Calculated properties

r2SCAN, from the optical spectrum gives AgZnAl4 (P63/mmc) a plasma energy of the free electrons of 8.30 eV.
r2SCAN, from the optical spectrum predicts that YSe2 (P4/nmm) has a plasma energy of the free electrons of 5.49 eV.